First-principles data

IrRhPt₁₀ in I4/mmm was studied in PBEsol, where its cell volume per atom equals 14.8 Å³/atom. Within HSE06, gallium oxide (Ga₂O₃) in R3m (-1.5% biaxial strain in the (0001) plane) is found to have a calculated lowest direct bandgap of 3.985 eV. In experiments on unstrained Ga2O3 (β, C2/m), the smallest direct gap is 4.9 eV (ARPES). Within PBEsol, CaZnSi in C2/m is found to have a density of electronic states g(E) within roughly 0.2 eV on either side of the Fermi level of 0.295 states/eV per atom, a G_VRH of 43.32 GPa, an aggregate Young's modulus Y (VRH) of 106.6 GPa, an unscreened plasma energy averaged over polarisation directions of 3.053 eV, a direction-averaged ρλ of 28.41 10⁻¹⁶ Ω m² and a polycrystalline Poisson's ratio ν (Hill average) of 0.230. CdHfO3 in R-3 was studied in SevenNet-0 (machine-learned potential), where its cell volume per atom equals 13.6 Å³/atom. IrOCl in P3m1 was studied in HSE06+D3, where its calculated E_g equals 2.29 eV. chalcopyrite BeSiAs2 in I-42d was studied in HSE06, where its calculated E_g equals 1.69 eV. LiIrSe2 in R-3m (on the lattice of LiIrS2) was studied in r²SCAN+D3(BJ), where its lowest optical-branch frequency at the BZ center (negative for an imaginary mode) equals 173.9 cm^-1. Within HSE06, BaSrW2O8 in I-4m2 is found to have an a of 7.888 Å, a lattice parameter c of 7.041 Å, a theoretical density of 5.463 g/cm^3 and a nearest-neighbor distance averaged over all atoms of 1.916 Å.